wurtzite GaN co-doped with Li (12.5% of cation sites) and Zr (25% of cation sites), zero stress, one Ga30Zr12Li6N48 SQS supercell, best unconstrained minimum-energy path found for switching 48 f.u.
functional: r²SCAN+rVV10
remark: not checked against measurements
switching barrier Eb: 64.8 meV per formula unit

wurtzite GaN with Mg on 25% of the cation sites and Ge on 25% of the cation sites, stress-free, one quasi-random Ga24Mg12Ge12N48 cell, uniform polarization reversal through the layered hexagonal structure
functional: r²SCAN+rVV10
remark: not checked against measurements
switching barrier Eb: 376.8 meV per formula unit
total energy change on polarization reversal with the dopant configuration frozen: 15.9 meV per formula unit
spontaneous polarization Ps (half the switched charge along c): 130.1 μC/cm²

wurtzite AlN co-doped with Mg (25% of cation sites) and Ge (25% of cation sites), zero pressure, single Al24Mg12Ge12N48 SQS realization, uniform (no nucleation or domain walls) switching through the layered hexagonal structure
functional: GGA-PBEsol
remark: not checked against measurements
switching barrier Eb: 232.5 meV per formula unit
total energy change on polarization reversal with the dopant configuration frozen: 12.5 meV per formula unit
spontaneous polarization Ps (half the switched charge along c): 129.6 μC/cm²

ZrO2 (polar orthorhombic Pca2₁) doped with Nd on 6.25% of the cation sublattice and charge-balanced by vacancies on 1.56% of O sites, biaxially strained (0%) (001) film, single Zr30Nd2O63 SQS, coherent polarization reversal through the tetragonal structure
functional: LDA
remark: not checked against measurements
switching barrier Eb: 33.4 meV per formula unit
total energy change on polarization reversal with the dopant configuration frozen: 26.2 meV per formula unit
spontaneous polarization Ps (half the switched charge along c): 48.2 μC/cm²